Computed values

Compound  Space group  Case  Method  Remark  Result
niobium cobalt gallium antimonide (Nb2Co2GaSb)  I-42d, tetragonal  -  TM  doubtful: it includes the strain energy of another functional's geometry  enthalpy of formation -0.43 eV atom⁻¹
intermetallic Hf2V3Fe  R-3m, rhombohedral  -  MACE-MPA-0 (machine-learned potential)  without LO-TO splitting  highest phonon wavenumber at q = 0 (without LO–TO splitting) 234 1/cm
sodium barium cadmium antimonide (NaBaCdSb)  F-43m, cubic  -  PBEsol  without LO-TO splitting  highest phonon wavenumber at q = 0 (without LO–TO splitting) 126 1/cm
Ca2SbPO6  Cmcm, orthorhombic  -  r2SCAN  -  enthalpy of formation -2.75 eV atom⁻¹
UPt2Sn  P63/mmc  +1.6% biaxial strain in the (0001) plane  HSE06  doubtful  cell volume per atom 22.1 Å^3/atom
C10H12Cl2AgN4O2  P-1, triclinic  at a pressure of 1.5 GPa  r2SCAN+D3(BJ)-ATM  -  theoretical bandgap energy 0.00 eV
SrScAgTe3  P21/m  -  MACE-MPA-0+D3(BJ) (machine-learned potential)  doubtful: it relaxed to a cell whose proportions differ from the given one's by over 8%  enthalpy of formation -1.15 eV atom⁻¹
CrCsS2O8  P-3, trigonal  -  MACE-MPA-0 (machine-learned potential)  -  elastic modulus C44 17.98 GPa; polycrystalline Poisson's ratio ν (Hill average) 0.222; longitudinal sound velocity v_l (polycrystalline) 4.319 km s⁻¹; polycrystalline shear wave velocity 2.583 km s⁻¹; Debye temperature derived from elastic moduli 340.2 K